Formula; Space group; System; Method; Result; lab value
wurtzite zinc(II) sulfide; No. 186; -; TASK; computed minimum direct band gap 3.836 eV; band gap = 3.91 eV (2H, 2 K, gap at Gamma)
Li2HgSiSTe3; No. 8; -; DFT (LDA); computed minimum direct band gap 0.713 eV; -
C4H6N6O3; C2/c; -; HSE06+D3; computed minimum direct band gap 3.450 eV; -
InScB2N4; No. 156; at the lattice parameters of InAlB2N4; DFT-r2SCAN; computed minimum direct band gap 1.855 eV; -
C6H12N2O4; No. 2; P = 1 GPa; LC-ωPBE; computed minimum direct band gap 10.52 eV; -
SrNiH6; No. 166; -; DSH; "computed minimum direct band gap 4.361 eV; median optical transition energy 7.089 eV"; -
indium(III) chloride; -; ultrathin sheet, at the lattice parameters of InBr3; DFT-HSE06; computed minimum direct band gap 4.897 eV; -
SrPbHf2O6; No. 44; (100) plane strained biaxially by +0.75%; DFT-HSE06; "computed minimum direct band gap 4.955 eV; median optical transition energy 8.878 eV; strain energy 1.435 meV per atom; average in-plane normal stress (+ tensile, − compressive) 2.477 GPa"; -
ZnCdAl4O8; No. 216; P = 8 GPa; N12-SX; computed minimum direct band gap 5.511 eV; -
CuHg2AlSe4; No. 8; uniaxially strained by -1% along [001]; M06-HF; computed minimum direct band gap 5.691 eV; -
C10H10Br4; No. 14; P = 6 GPa; HSE06+D3(BJ); computed minimum direct band gap 3.633 eV; -
C8H2Cl4O4; No. 12; -; vdW-DF2; computed minimum direct band gap 3.500 eV; -